First-principles data

Crystal & Symmetry & Theory & Maximum on-site magnetic moment [μB] & Js [T] & Lowest energy among non-FM spin configurations, referenced to FM [meV per magnetic atom] \\
\hline
Ba2CuGe2O7 & P-42_1m, #113 & r2SCAN+U & 0.72 & 0.00 & -2 \\